First-principles data

Q: What does PET-MAD-S 1.6 (machine-learned potential) give for Nb3RuN4 [P-3m1]?
A: The bulk modulus K is 275 GPa.

Q: What does DFT-PBEsol give for Rb2YScS4 [P-3m1]?
A: The bulk modulus K is 49 GPa.

Q: What does SevenNet-0 (machine-learned potential) give for YPb2BiO6 [C2/m]?
A: The bulk modulus K is 116 GPa.

Task: estimate the BEEF-vdW result for RuRhPt2 [P4/mmm].
Answer: bulk modulus K 243 GPa

Task: estimate the DFT-HSE06 result for La2P [Pnnm].
Answer: bulk modulus K 39 GPa

Q: What does DFT-PBEsol give for CaPt3Al2 [P6/mmm]?
A: The bulk modulus K is 147 GPa.

Task: estimate the PET-OMAD-S (machine-learned potential) result for TaTi2AlB8 [P6/mmm].
Answer: bulk modulus K 239 GPa

Q: What does PET-MAD-S 1.6 (machine-learned potential) give for HfVPd2Si4 [P4/mmm]?
A: The bulk modulus K is 163 GPa.

Task: estimate the DFT-PBEsol result for MgTiZnPt [F-43m].
Answer: bulk modulus K 134 GPa

Task: estimate the MACE-MPA-0 (machine-learned potential) result for Sn3PbGe8 [Cm].
Answer: bulk modulus K 51 GPa

Q: What does DFT-PBEsol give for CaMgCu [I4mm]?
A: The bulk modulus K is 41 GPa.

Task: estimate the DFT (LDA) result for LuCoH6 [R-3m].
Answer: bulk modulus K 101 GPa

Task: estimate the SevenNet-0 (machine-learned potential) result for Ca2Rh3Cu2B4 [Fmmm].
Answer: bulk modulus K 143 GPa

Q: What does PET-MAD-S 1.6 (machine-learned potential) give for Pb5CdSe3Te3 [P3m1]?
A: The bulk modulus K is 45 GPa.

Task: estimate the DFT-PBEsol result for ZrV5C6 [P4/mmm].
Answer: bulk modulus K 292 GPa

Q: What does PET-OMat-S+D3(BJ) (machine-learned potential) give for Sc2Se3 [R-3m]?
A: The bulk modulus K is 39 GPa.

Q: What does DFT-PBEsol give for ZrCo2P2 [P-3m1]?
A: The bulk modulus K is 192 GPa.

Q: What does DFT-PBEsol give for Gd3TiO [P-4m2] (remark: doubtful)?
A: The bulk modulus K is 76 GPa.

Q: What does PET-MAD-S 1.6 (machine-learned potential) give for Cd5Se4Te [I4/mmm]?
A: The bulk modulus K is 59 GPa.

Q: What does PET-OMat-S (machine-learned potential) give for ZrTa7 [P4/mmm]?
A: The bulk modulus K is 162 GPa.

Q: What does DFT-PBEsol give for KGaGeSeS3 [P1]?
A: The bulk modulus K is 21 GPa.

Task: estimate the PET-MAD-S 1.6 (machine-learned potential) result for LaTiCu2Ga [I-4m2].
Answer: bulk modulus K 90 GPa

Q: What does DFT-PBEsol give for Hf2ZrNb6Mo3 [Cmmm]?
A: The bulk modulus K is 166 GPa.

Q: What does DFT-HSE06 give for BaCaOTe [P63mc]?
A: The bulk modulus K is 38 GPa.

Task: estimate the DFT-PBEsol result for PtCuZn4 [C2/m].
Answer: bulk modulus K 144 GPa

Q: What does CAM-B3LYP give for Ba2LiAuO4 [P4/mmm]?
A: The bulk modulus K is 86 GPa.

Q: What does DFT-PBEsol give for SrMg2PtZn [I4mm]?
A: The bulk modulus K is 51 GPa.

Q: What does SevenNet-l3i5 (machine-learned potential) give for MgCuF4 [P21/c]?
A: The bulk modulus K is 77 GPa.

Task: estimate the DFT-HSE06 result for V4C3 [C2/m].
Answer: bulk modulus K 265 GPa

Q: What does MACE-MPA-0 (machine-learned potential) give for Lu4S [R-3m]?
A: The bulk modulus K is 57 GPa.

Q: What does DFT-HSE06 give for Zr2InB2 [Cmmm]?
A: The bulk modulus K is 120 GPa.

Q: What does PET-OMat-S+D3(BJ) (machine-learned potential) give for Cu2SiS2Te [Imm2]?
A: The bulk modulus K is 78 GPa.